DFT results

* alpha-BaZn2As2 (Pnma): r2SCAN meta-GGA band gap's slope at 300 K (by vibrations at a fixed lattice) -0.10 meV/K, band gap's zero point shift (by vibrations at a fixed lattice) -31 meV, band gap's shift at 300 K (by vibrations at a fixed lattice) -50 meV